PBE run on MoZrTe4, 2D form (remark: doubtful: it relaxed to a cell whose proportions differ from the given one's by over 8%) finished: vacuum work function = 5.12 eV
HSE06 run on zirconium ditelluride, 2D form (remark: doubtful: this k-mesh is coarse for a metal) finished: vacuum work function = 4.87 eV
PBEsol run on TiOBr, sheet finished: vacuum work function = 4.81 eV
r2SCAN run on SnHfS2Se2, 2D form, -1.5% in-plane uniaxial strain perpendicular to the shortest lattice vector (remark: doubtful) finished: vacuum work function = 6.18 eV
revPBE run on carbon, 2D form, -2% in-plane uniaxial strain perpendicular to the shortest lattice vector finished: vacuum work function = 4.09 eV
PBEsol run on SnZrS2Se2, 2D form (remark: doubtful) finished: vacuum work function = 5.97 eV
r2SCAN run on NbInS3, 2D form, isotropic in-plane strain of +1.5% (remark: doubtful) finished: vacuum work function = 4.20 eV
PBE run on WMoO6, sheet (remark: doubtful) finished: vacuum work function = 8.61 eV
PBE run on MoReS4, sheet finished: vacuum work function = 4.47 eV
revPBE run on TiSTe, 2D form finished: vacuum work function = 4.98 eV
PW91 run on nickel oxide, 2D form, isotropic in-plane strain of -2% finished: vacuum work function = 4.90 eV
PBEsol run on VHfS4, 2D form finished: vacuum work function = 5.80 eV